DFT results

Within LAK, InGa4AlNP5 [No. 8] (remark: doubtful: it includes the strain energy of another functional's geometry) is found to have a formation energy of -0.5 eV/atom.